amorphous SiO2 with 4.1 OH per nm², band of the Si-O stretch of OH bonded to Ru and Si (one mode per cell) at the reacting site before the step O-H* + O-Ru(EtCp)* → (O)2Ru* + EtCpH (earlier: Ru(EtCp)(dmpd) binds at O-H and loses dmpd as Hdmpd; dmpd = 2,4-dimethylpentadienyl), 1.5 nm² cell | DFT (PBEsol) (remark: such values missed their lab check in r2SCAN+rVV10; one small patch, and a learned potential made the glass) | wave number (harmonic): 853 cm⁻¹
hydroxylated monoclinic HfO2(-111), with 2.3 terminal OH and 2.3 bridging OH per nm², band of the C-H stretch of CH2 bonded to Al and C (the higher in wavenumber of 2 such; one mode per cell) at the reacting site after the step O-H* + AlEt3 → O-AlEt2* + C2H6, 1.3 nm² cell | r2SCAN+rVV10 (remark: such values missed their lab check in r2SCAN+rVV10; the product may have lower forms) | wave number (harmonic): 2994 cm⁻¹ | anharmonic wavenumber estimated from a Morse potential: 2856 cm⁻¹ | ω_harm (D in place of H): 2198 cm⁻¹
A-lanthanum oxide, complex formed by a Si atom occupying a La lattice site and a vacant O site, charge +2, at a 6-fold site of O, C1 but nearly Cs symmetry, local vibrational mode: the 3rd highest of 4, mostly of atoms other than the defect's Si | RPBE at r2SCAN's lattice (remark: its lab check passed, but had no case like this) | wave number within the harmonic approximation: 768 cm⁻¹
amorphous InGaZnO4 with 6.9 OH/nm², band of the O-H stretch of hydrogen-bonded OH bonded to Hf and In (one mode per cell) at the reacting site before the step O-HfCl3* + H2O → O-HfCl2(OH)* + HCl (earlier: HfCl4 binds at O-H and loses Cl as HCl), 1.2 nm² cell | rev-vdW-DF2 (remark: such values missed their lab check in r2SCAN+rVV10; one small patch, and a learned potential made the glass; other bonds also changed, which the equation doesn't show) | wave number (harmonic): 2459 cm⁻¹
a-Si3N4 surface model with NH2 and NH terminations (areal densities of 4.3 and 4.3 nm⁻², respectively), band of the rock of NH2 bonded to Si (the higher in wavenumber of 2 such; one mode per cell) at the reacting site before the step N-H* + SiMe3(NMe2) → N-SiMe3* + HNMe2, 1.2 nm² cell | r2SCAN+rVV10 (remark: such values missed their lab check in r2SCAN+rVV10; one small patch, and a learned potential made the glass) | wave number (harmonic): 948 cm⁻¹ | ω_harm (D in place of H): 728 cm⁻¹
otherwise H-terminated Ge(110), band of the Ge-H stretch of GeH bonded to three Ge (2 modes per cell) at the reacting site after the step B2H6(g) → BH3* + BH3(g) (at two bonded surface atoms (bare Ge and bare Ge)), 1.4 nm² cell | DFT (PBEsol) (remark: the product may have lower forms) | intensity-weighted average harmonic wavenumber: 1988 cm⁻¹
Mo(110) with no preadsorbed species, gain peak (mostly the symmetric C-H stretch of CH3 bonded to Al) in the infrared difference spectrum (after less before, reacting groups only, field normal to the surface, 20 cm-1 line width) of the step AlMe3 → AlMe2* + Me*, 1.1 nm² cell | r2SCAN+rVV10 (remark: such values missed their lab check in r2SCAN+rVV10; the product may have lower forms) | wave number (harmonic): 2999 cm⁻¹
W(110) with no preadsorbed species, band of the bend of CH bonded to two C and Ru (mixed with the C-C stretch of CH bonded to two C and Ru; the 4th highest in wavenumber of 6 such; 2 modes per cell) at the reacting site after the step RuCp2 → Ru(C5H5)* + C5H5*, 1.1 nm² cell | rev-vdW-DF2 (remark: such values missed their lab check in r2SCAN+rVV10; the product may have lower forms) | intensity-weighted average harmonic wavenumber: 994 cm⁻¹
NH2/H-terminated GaN(10-10) (one NH2 on each surface Ga, one H on each surface N), band of the scissor of NH2 bonded to Ga (2 modes per cell) at the reacting site after the step N-H* + HfCl4 → N-HfCl3* + HCl, 1.0 nm² cell | rev-vdW-DF2 (remark: the product may have lower forms) | intensity-weighted average harmonic wavenumber: 1555 cm⁻¹
Al(111) with no preadsorbed species, band of the rock of CH3 bonded to Si (the higher in wavenumber of 2 such; one mode per cell) at the reacting site after the step SiMe3* → SiMe2* + Me* (earlier: SiMe3(NMe2) dissociates at its bond to NMe2), 1.1 nm² cell | r2SCAN+rVV10 (remark: such values missed their lab check in r2SCAN+rVV10; the product may have lower forms) | wave number (harmonic): 848 cm⁻¹ | ω_harm (D in place of H): 677 cm⁻¹
Ir(111) with 0.25 ML of O in fcc hollows, (2×2), band of the symmetric C-H stretch of CH2 bonded to C and Ir (one mode per cell) at the reacting site after the step Pt(MeCp)Me3 → C9H15Pt* + H* (Pt(MeCp)Me3 dissociates at a C-H bond of the ring's methyl), 1.0 nm² cell | DFT (PBEsol) (remark: such values missed their lab check in r2SCAN+rVV10; the product may have lower forms) | wave number (harmonic): 2963 cm⁻¹